- tantalum-containing Σ = 5 (001) twist boundary in face-centred cubic Cu, segregant areal density 1.56 nm^-2: RPBE (remark: the same calculation in r2SCAN missed its lab check) segregation energy from its most stable site in bulk Cu (negative if bound) (most stable site) -0.35 eV